Calculated properties

formula  space group  method  electron effective mass [m_0]
HfPtSi (hafnium platinum silicide)  F-43m  LDA  1.04